Calculated properties

unsupported 8-cation-layer Hf0.5Zr0.5O2 (100) slab cleaved from the tetragonal P42/nmc phase, orientation given for a 3.6 Å × 3.6 Å × 5.2 Å cell, alternating hafnium and zirconium planes, biaxial strain ε = +1.5%, bare surfaces by one-shot HSE06 on r2SCAN+rVV10 orbitals and geometries (remark: not checked against measurements) -> energy of the equally strained crystal that it was cut from relative to the bulk monoclinic (P21/c) phase without strain 137.4 meV per cation